Computed values

Q: What does HSE06 give for SiTe2O8 (#4)?
A: The mean atomic volume is 11.0 Å³ per atom.

Q: What does r2SCAN give for MoTc2Si (molybdenum technetium silicide) (#40)?
A: The magnetic moment per atom is 0.00 μ_B/atom.

Task: estimate the r2SCAN result for intermetallic CaCuZnAl3 (#187).
Answer: lowest principal value of ρe-ph at 300 K from the r2SCAN functional 10.11 μΩ cm, ρ_max/ρ_min over crystal directions in r2SCAN 1.25, electrical resistivity due to phonon scattering at 77 K, calculated with Ziman's formula and the r2SCAN functional 1.71 μΩ cm, r2SCAN relative temperature coefficient of the electron-phonon resistivity, d(ln ρ)/dT, at 300 K 0.375 % per K, electron momentum relaxation time at 300 K (Drude model) 15.2 fs and unscreened plasma frequency ωp from the r²SCAN functional 5.25 eV

Q: What does r2SCAN give for MgCuNaSiS4 (#7)?
A: The r2SCAN-calculated ε_inf is 4.70.

Q: What does HSE06 give for BaSn2O5 (Pbam)?
A: The theoretical direct band gap is 3.54 eV, the crystallographic density Dx is 6.33 g/cm³ and the energy above the lowest-energy combination of other phases is 37 meV atom⁻¹.

Q: What does r2SCAN+rVV10 give for the BaCsAsSe4(110) surface (#62)?
A: The γ_surf is 0.30 J/m².

Q: What does G0W0 from r2SCAN give for CdIn2Sn (P4/mmm)?
A: The τe at 2 eV (G₀W₀) is 12.6 fs, the single-shot GW inelastic MFP of excited electrons at 2 eV is 15.8 nm, the single-shot GW inelastic MFP of excited electrons at 5 eV is 3.4 nm, the hot-hole lifetime at 2 eV (G0W0) is 8.7 fs and the hole IMFP at 2 eV (G0W0) is 10.7 nm.

Task: estimate the r2SCAN+rVV10 result for ordered Hf0.5Zr0.5O2 (#115).
Answer: modulus of rigidity (G) 74 GPa and E-modulus 198 GPa